Computed values

| formula | space group | system | method | mean density of states in a window of roughly ±0.2 eV centred on EF [states/eV per atom] |
|---|---|---|---|---|
| AuW3 | Pm-3n | - | DFT-PBEsol | 0.691 |
| PtCo3Ge4 | C2/m | on the lattice of Co3NiGe4 | r²SCAN+rVV10 | 0.388 |